First-principles data

| crystal | space group | case | functional | remark | result |
|---|---|---|---|---|---|
| MgZr2 | C2/m | - | PBEsol | doubtful: it relaxed to a cell whose proportions differ from the given one's by over 8% | V/N 22.7 A^3/atom |
| InMnTiS3 | Cmcm, no. 63 | neutral antisite S on the Ti sublattice (S_Ti), 36-atom simulation cell, with respect to the elemental phases | PET-OMat-S (machine-learned potential) | not the ground state | formation energy 5.14 eV |
| Sn3PtS7Se | Cm | In substituting for Sn (next to 6 S), 1 in 6 | HSE12s | doubtful: the moment doesn't fit the electron count, so bands are partly filled on this k-mesh | calculated largest eigenvalue gap in the neighborhood of the Fermi level 1.398 eV; calculated energy gap between occupied and unoccupied states 0.000 eV; total spin magnetic moment of the cell 0.750 μB; largest on-site spin moment 0.195 μB |
| Hf6SnC(11-20) surface | R-3, no. 148 | 4.2 Å thick layer | r2SCAN | - | γ_surf 2.03 J/m^2 |
| BeCd3Te4 | P-43m, no. 215 | Ga atom occupying a Cd lattice site (Ga_Cd), 1 of 12 replaced | HSE06 | - | calculated largest eigenvalue gap in the neighborhood of the Fermi level 1.506 eV; calculated energy gap between occupied and unoccupied states 0.000 eV |
| CsMnTe2 | P-1, no. 2 | neutral Te monovacancy (V_Te) (8-fold site), 32-atom simulation cell, with respect to the elemental phases | N12 | doubtful: it includes the strain energy of another functional's geometry | formation energy 1.02 eV |
| Sr2HgAsSb(100) surface | Cmc21, no. 36 | 6.9 Å thick layer | r2SCAN | - | CBM depth below vacuum 2.83 eV |
| VPt3 | Pm-3m, no. 221 | Zr atom occupying a Pt lattice site (Zr_Pt), 1 of 24 replaced | HSE06 | - | DOS within ~0.4 eV of EF 0.375 states/eV per atom; spin polarisation in the vicinity of the Fermi level 26.17 %; total spin magnetic moment of the cell 13.71 μB; largest on-site spin moment 1.920 μB |
| Mg2Hg2Zn3S7 | Cm, no. 8 | - | MACE-MPA-0 (machine-learned potential) | - | ΔEf -0.78 eV atom⁻¹ |
| Pt2AgB | P21/m | - | r2SCAN | - | unit-cell edge length a 2.878 angstrom; b-axis length 5.594 angstrom; unit-cell edge length c 7.031 angstrom |
| SrCaNiSi3 | P-62m, no. 189 | - | r2SCAN | - | DOS within ~0.4 eV of EF 0.313 states/eV per atom; ΔH_mix relative to Ca2NiSi3 (P-62m) and Sr2NiSi3 (P-62m) -18.78 meV per atom |
| Hf5MnSb2(101) surface | I4/mcm, no. 140 | 7.3 Å thick layer | PBEsol | - | γ_surf 1.80 J/m^2 |
| Pt2CoNi3Cu2Ru8 | I4mm | - | SevenNet-l3i5 (machine-learned potential) | - | ΔH_mix relative to PtNi2CuRu4 (P4mm) and PtCo2CuRu4 (P4mm) -0.086 meV per atom |
| Hf5CuSb3 | P63/mcm | Si substituting for Sb, 1 in 12 | PET-MAD-S 1.6 (machine-learned potential) | - | energy of substitution -0.33 eV |
| CoSn2 | - | slab cut parallel to the (100) plane, ca. 13 Å thick | PBEsol | - | E_vac − EF 4.30 eV |
| Ta2NbSi2 | P4/mbm | (100) surface, 6.7 Å film | LDA | doubtful: it includes the strain energy of another functional's geometry | γ_surf 2.97 J/m^2 |
| CaSnN2 | I-42d, no. 122 | C atom occupying a N lattice site (C_N), 1 of 16 replaced | PBEsol | - | energy of substitution 3.47 eV |
| MnFe2Co3 | P4/mmm, no. 123 | - | PBEsol | - | DOS within ~0.2 eV of EF 0.537 states/eV per atom; spin polarisation in the vicinity of the Fermi level 19.16 %; Hill shear modulus 117.5 GPa; Young's modulus (Voigt–Reuss–Hill average) 297.6 GPa; C11 327.2 GPa; C12 158.5 GPa |
| Ta3MoSi2(110) surface | Fmm2, no. 42 | 6.5 Å thick layer | r2SCAN+SOC | doubtful: it includes the strain energy of another functional's geometry | γ_surf 2.60 J/m^2 |
| Hf2Ge | I4/mcm, no. 140 | Sb atom occupying a Hf lattice site (Sb_Hf), 1 of 16 replaced | r2SCAN+SOC | - | DOS within ~0.4 eV of EF 0.390 states/eV per atom |
| GdNiO3 | R-3c | - | PBEsol | doubtful | DOS within ~0.4 eV of EF 0.298 states/eV per atom |
| La3RuSn | - | slab cut parallel to the (010) plane, with a thickness of about 7 Å, orientation given in the ordered crystal's own axes | LDA | - | E_vac − EF 2.53 eV |
| Ir3NiB3 | R-3, no. 148 | neutral antisite Ni on the Ir sublattice (Ni_Ir), 28 atoms/cell | HSE06 | - | DOS within ~0.4 eV of EF 0.275 states/eV per atom |
| LaCu2Si2 | Fmmm, no. 69 | - | PBEsol | - | DOS within ~0.4 eV of EF 0.274 states/eV per atom; Hill shear modulus 73.52 GPa; Young's modulus (Voigt–Reuss–Hill average) 183.0 GPa; νH 0.245; longitudinal wave velocity of the polycrystalline aggregate 5.804 km s⁻¹; transverse wave speed cT in a polycrystalline solid 3.374 km s⁻¹ |